{"formula": "orthorhombic ordered Cd0.75Zn0.25Se0.5Te0.5", "sg": "Amm2", "xc": "DFT (LDA)", "remark": "without LO-TO splitting", "maximum zone-center phonon frequency (no LO-TO splitting) [1/cm]": 190}